Simulation summary

[r²SCAN+rVV10] zinc blende GaN with Sr on 8.33% of the cation sites and Ge on 8.33% of the cation sites, stress-free, one quasi-random Ga40Sr4Ge4N48 cell: average volume per cation = 23.81 Å3
[r²SCAN+rVV10] single Ca atom on freestanding 1H-MoSe2 monolayer with two adjacent Se column vacancies (four Se atoms missing), in its adsorbed configuration: net Bader charge of Ca = 1.48 e, Hirshfeld atomic spin moment, Ca = 0.00 μ_B, net spin magnetization = 0.0 μ_B, minimum Ca–Se separation = 2.75 Å, minimum Ca–Mo separation = 3.12 Å
[HSE06] ordered In0.5Al0.5P (P-4m2, No. 115), Zn interstitial (Zn_i) (remark: a lower state may be missing; a less sure level; may be too deep; this method missed its lab check): (+2/+1) charge transition level above the VBM = 1.51 eV, (+2/+1) charge transition level below the CBM = 0.75 eV, (+1/0) charge transition level above the VBM = 1.95 eV, (+1/0) charge transition level below the CBM = 0.31 eV
[r²SCAN on HSE06 geometries] cubic yttrium(III) oxide, complex of the H interstitial and a Ge dopant on an Y site (H_i–Ge_Y), charge +1, spin 1/2, on the Y site with 6 O at a mean 2.28 Å, about C1 symmetry, nucleus: O with 1 H at 0.98 Å and 3 Y at 2.25 to 2.38 Å, 3.07 Å from the atom with the most spin (remark: this charge is never the stable one): ¹⁷O NQCC = -7.36 MHz, atomic spin population (Voronoi partitioning) = 0.060 electrons
[rev-vdW-DF2] low-cristobalite SiO2(101) (single-silanol coverage: 4.9 nm⁻²), band of the Si-O stretch of OH bonded to Si (mixed with the bend of OH bonded to Si; motion of the slab's own bonds; 5 modes per cell) at the reacting site before the step O-H* + InMe3 → O-InMe2* + CH4, simulation cell of 1.6 nm² (remark: not checked against measurements): IR intensity per cell with the field normal to the surface = 320 km/mol
[HSE06 on r²SCAN geometries] In-Ga-Zn oxide (amorphous, 2:3:1 metal atomic ratio), Ga atom (bonded to 4 O; 3.89 Å from the defect) at an O vacancy holding one H (charge +1; as H on metal; the missing O was bonded to 2 In and 1 Ga; nearest metals Ga at 1.9 Å, In at 1.9 Å, In at 2.5 Å, Ga at 2.9 Å and Zn at 3.0 Å) (remark: such values missed their lab check; a learned potential made the glass): ⁷¹Ga NMR quadrupolar coupling parameter C_Q = -10.8 MHz
[DD-r²SCAN] monoclinic HfO2 (P21/c), Sc on Hf's site next to a vacancy of O, on the O site with 3 Hf neighbours at a mean 2.08 Å, net spin 1 μB at charge 0 and 0 μB at charge -1, in a metastable form at charge -1 (remark: such barriers missed their lab check, and real ones can be far lower): classical activation energy for electron capture at charge 0, from the CC diagram = 0.08 eV, nonradiative electron capture barrier in the Marcus approximation, charge state 0 before capture = 0.06 eV
[HSE06 on r²SCAN geometries] a-InGaO (In:Ga = 1:2), O atom (bonded to 2 In and 2 Ga at 1.83 to 2.62 Å), quenched, defect-free, sample ID 7 (remark: such values missed their lab check; a learned potential made the glass): oxygen-17 quadrupolar coupling C_Q = -3.46 MHz
[transition-state theory with Eckart tunneling on r²SCAN-D4//ωB97X-D3(BJ)] the gas-phase protolysis Pt(CH3O)(CH3)2Cp + CH3OH → Pt(CH3O)2(CH3)Cp + CH4 (remark: the same calculation in ωB97M-V missed its lab check on rates; part of the path wasn't followed, so the barrier may be higher): log₁₀ of the second-order rate constant (cm³ molecule⁻¹ s⁻¹) in the infinite-pressure limit at 100 °C = -32.5, log₁₀ of the second-order rate constant (cm³ molecule⁻¹ s⁻¹) in the infinite-pressure limit at 200 °C = -28.8, log₁₀ of the second-order rate constant (cm³ molecule⁻¹ s⁻¹) in the infinite-pressure limit at 300 °C = -26.3, log₁₀ of the second-order rate constant (cm³ molecule⁻¹ s⁻¹) in the infinite-pressure limit at 400 °C = -24.5
[DD-RSH-CAM] Zn4SeS3 (P-43m), Cd on Zn's site, an ordered alloy (remark: this charge state isn't settled): distance between Cd and its nearest neighbor S in the 0 charge state = 2.48 Å, cadmium displacement from the lattice site in the 0 charge state = 0.00 Å
[r2SCAN] 4H-carborundum, complex of a vanadium dopant on a Si site and a S dopant on a C site, 4H polytype, charge +3, on the C site with 4 Si at 1.89 Å and the Si site with 4 C at 1.88 to 1.89 Å, atom: S with 3 Si at 2.20 Å and 1 V at 2.47 Å, part of the defect: ground-state Bader charge of S = -1.44 e
[ωB97M-V//ωB97X-D3(BJ)] gaseous XeF3, name: xenon trifluoride (remark: spin-contaminated): Xe 5p character of the orbital vacated on vertical ionization = 55 %, F 2p character of the orbital vacated on vertical ionization = 42 %, root-mean-square radius of the orbital emptied on vertical ionisation = 1.7 Å
[r2SCAN] titanium mononitride (Fm-3m, No. 225), Rh diffusing interstitially (remark: not checked against measurements): barrier to long-range 3D migration = 0.49 eV, dissolution energy of Rh at the rate-limiting saddle point (reference: bulk rhodium) = 9.92 eV
[r2SCAN] In-Ga-Zn oxide (amorphous, 2:1:3 metal atomic ratio), O atom (bonded to 2 Ga and 1 Zn; 3.76 Å from the defect) at an O vacancy (charge 0; the missing O was bonded to 2 In and 2 Zn; nearest metals In at 1.6 Å, Zn at 1.8 Å, In at 2.3 Å, Zn at 2.5 Å and Zn at 3.4 Å) (remark: such values missed their lab check; a learned potential made the glass): oxygen-17 quadrupolar coupling C_Q = -3.94 MHz, asymmetry parameter of the nuclear quadrupole interaction = 0.56
[r²SCAN+rVV10] hydrogenated amorphous silicon carbide (SiC:H) with 42% H (modelled as Si40C44H60), reaction Si-CH3 + HBr → Si-Br + CH4 of one molecule with one Si-CH3 bond, at the bond with the lowest transition state found (remark: barely checked against measurements; the glass is a bond-switching model; probably about 0.2 eV too low, to judge by coupled cluster on molecules; a higher saddle may lie on the way): reaction barrier measured from the molecule's most stable state beside the bond = 0.69 eV
[HSE06] wurtzite beryllia, complex of an O vacancy and a F dopant on an O site (V_O–F_O), most stable geometry for each charge state (remark: not checked against measurements): shift of the defect formation energy on -1.5% hydrostatic volume change, q = -1, Fermi level pinned at the valence band maximum = 90 meV, shift of the defect formation energy on +1.5% hydrostatic volume change, q = -1, Fermi level pinned at the valence band maximum = -98 meV, formation enthalpy change of the defect in charge state -1 with -2% equibiaxial strain in the (001) plane, Fermi energy at the valence-band edge = -278 meV, formation enthalpy change of the defect in charge state -1 with +2% equibiaxial strain in the (001) plane, Fermi energy at the valence-band edge = 26 meV, change in defect formation energy at -1% strain under uniaxial stress along [100] for charge state -1, most favorable orientation, Fermi level at the VBM = -41 meV, change in defect formation energy at +1% strain under uniaxial stress along [100] for charge state -1, most favorable orientation, Fermi level at the VBM = 11 meV
[transition-state theory with Eckart tunneling on ωB97M-V//ωB97X-D3(BJ)] gas-phase protolysis MoHCp(CO)3 + HCl → MoHCl(CO)3 + CpH (remark: this method missed its lab check on rates): log₁₀ of the second-order rate constant (cm³ molecule⁻¹ s⁻¹) in the infinite-pressure limit at 100 °C = -35.1, log₁₀ of the second-order rate constant (cm³ molecule⁻¹ s⁻¹) in the infinite-pressure limit at 200 °C = -30.4, log₁₀ of the second-order rate constant (cm³ molecule⁻¹ s⁻¹) in the infinite-pressure limit at 300 °C = -27.3, log₁₀ of the second-order rate constant (cm³ molecule⁻¹ s⁻¹) in the infinite-pressure limit at 400 °C = -25.1
[r2SCAN] BAs (F-43m) with Mg on 3.12% of the B sites (1.1×10²¹ cm⁻³), periodic array of neutral dopants, at the undoped r2SCAN lattice, no spin-orbit coupling (remark: the same calculation in HSE06 missed its lab check): calculated host band gap change from the same number of free holes alone (jellium countercharge, no dopant atoms) = 0.019 eV, m*_h,opt of the undoped host at matched carrier density with jellium compensation = 0.348 mₑ, unscreened plasma frequency ħω_p (undoped host, same hole density, compensating jellium) = 2.13 eV
[r2SCAN] zirconium disilicide (Cmcm, No. 63), V_Zr–O complex, O coordination: 2 Si, incl. E_f(V_Zr) vs. elemental Zr, O source: H2O, H2 released (remark: not checked against measurements): energy of solution ΔE_sol (ZPE not included) = 4.02 eV, ZPE-corrected solution energy = 3.79 eV
[PBEsol on HSE06 geometries] germanium, complex of the H interstitial and a monovacancy (H_i–V_Ge), at the measured lattice, charge -2, spin 1/2, about Cs symmetry, nucleus: Ge with 4 Ge at 2.45 to 2.46 Å, 4.27 Å from the atom with the most spin, mean of 2 alike (remark: probably depends on the cell's size; sensitive to the k-mesh; the isotropic part lacks core polarization): ⁷³Ge Fermi contact hyperfine interaction = -3.54 MHz, ⁷³Ge dipolar hyperfine constant T (A∥ = a_iso + 2T) = -1.11 MHz
[PBEsol at r²SCAN's lattice] monoclinic ZrO2 (P21/c), Si on Zr's site next to Sr on Zr's site, charge -2, C1 symmetry, local vibrational mode: the 2nd highest of 3, mainly a stretch of O-Si (remark: its lab check passed, but had no case like this; the structure may be metastable in r2SCAN): harmonic frequency = 893 cm^-1
[rev-vdW-DF2] the reaction Rh(CH2CHCHCH2)(Cp)* → Rh(Cp)* + CH2CHCHCH2* on Rh(111) precovered with 1.9 (Cp) per nm², 1.57 nm² cell (remark: this method missed its lab check on clean surfaces' barriers; the barrier may be too high, as the path starts above the reactants' lowest state; DFT didn't follow the whole path): apparent activation energy relative to the gas-phase reactant = -0.41 eV
[PBEsol ΔSCF on r²SCAN+rVV10 geometries] bare cubic TaN(100), distorted, B atom (bonded to 3 Cl, and to N of the surface) of intact adsorbed BCl3, coverage 0.65 per nm² (remark: not checked against measurements; the thin slab distorts; the surface is metastable, as it has a lower form; the slab is probably too thin, so it may be 0.4 eV off; a bond of the surface opens): shift in B 1s core ionisation energy (binding energy plus adsorbate-free surface work function) relative to boron attached to 3 Cl in BCl3 gas = -3.50 eV
[HSE06//r²SCAN+rVV10] clean Si0.5Ge0.5(100)-p(2×2) with asymmetric dimers after uptake of 13.1 F/nm², removal of one surface atom as SiF4(g), cell area 1.23 nm² (remark: not checked against measurements; a rebuilt layer, which a real surface needn't reach; an upper bound; one random arrangement of the alloy): energy required for removal at the least strongly held site found, any ligands being taken from the surface = 1.48 eV